Calculated properties

r²SCAN run on Y2GaAl4Si (Amm2) finished: E_form = -0.49 eV/atom
r²SCAN run on PuPt₅ (No. 160) finished: E_form = -0.65 eV/atom [experimental value: PuPt5 (phase not stated): formation enthalpy -0.457 eV/atom (298 K, Knudsen effusion mass spectrometry)]
r2SCAN+D3(BJ) run on Ti₂N₂BrI (No. 25) (remark: without LO-TO splitting) finished: top zone-centre optical mode = 646 1/cm
GGA-PBEsol run on AgCuAuI2Br2 (Ama2) finished: volume per atom = 29.8 Å^3/atom